Computed values

| Crystal | Case | Method | Remark | Result |
|---|---|---|---|---|
| model 2 of the a-SiO2/a-InGaZnO4 interface with a nearby oxygen vacancy | layer: amorphous InGaZnO4, distance from interface 2: 4.4 Å, bonded atoms: 1 Ga + 1 In + 1 Zn | TASK | one site in one model; the glass itself may hold the carrier; the defect moves or rebonds away from this site; not converged with the cell's size; a lower structure may be missing; the same calculation in HSE06 missed its lab check | +2/0 CTL referenced to the VBM of amorphous InGaZnO4 2.39 eV |
| O vacancy with added N near the amorphous Al2O3/amorphous InGaZnO4 interface | z = 0.7 Å into amorphous InGaZnO4, with z = 0 at interface 2 | r2SCAN meta-GGA | one site in one model; the glass itself may hold the carrier; the same calculation in HSE06 missed its lab check | +1/0 CTL referenced to the VBM of amorphous InGaZnO4 1.03 eV |